{"compound": "α-cristobalite SiO₂(101) slab with 4.9 single Si–OH groups per square nanometer of surface", "system": "reaction O-GaMe2* + N2O → O-GaMe(OMe)* + N2 (oxidant's insertion; following O-H* + GaMe3 → O-GaMe2* + CH4; the grafted Ga is bonded to one O and one OH of the surface), simulation box cross-sectional area: 1.63 nm2", "method": "r²SCAN+rVV10", "Hirshfeld charge of the reacting C atom (at the transition state) [e]": -0.16, "Hirshfeld charge of the reacting N atom (at the transition state) [e]": 0.12, "Hirshfeld charge of the reacting O atom (at the transition state) [e]": -0.15, "highest occupied level of the slab (after the step, with any gaseous product gone, relative to vacuum) [eV]": -6.71, "lowest unoccupied level of the slab (after the step, with any gaseous product gone, relative to vacuum) [eV]": -1.38}